First-principles data

Formula, Case, Functional, Remark, "Combined formation (lowest) and long-range migration energy, E_f + E_b, in the +1 charge state [eV]"
interstitial H in amorphous In-Al-Zn oxide (In:Al:Zn = 3:1:2), "154-atom sample no. 6, Fermi level at the conduction band minimum, against ½H2", r²SCAN, "a learned potential made the glass; the activation energy is too high, to judge by measurements on In-Ga-Zn oxides", 0.03